crystal	system	theory	remark	water coverage [H2O per nm²]
the (010) surface of monoclinic (P21/c) ZrO2	with water at a chemical potential of -1.0 eV from a free molecule's energy at 0 K, lowest termination found	r2SCAN+rVV10	not checked against measurements	7.5
(100) surface of Pca2_1 HfO2	polar axis c, with water at a chemical potential of -1.0 eV from a free molecule's energy at 0 K, lowest termination found	r2SCAN+rVV10	not checked against measurements	7.9
(211) surface of antipolar orthorhombic (Pbca) Hf0.5Zr0.5O2	long axis a, with water at a chemical potential of -1.0 eV from a free molecule's energy at 0 K, lowest termination found	r2SCAN+rVV10	not checked against measurements	8.9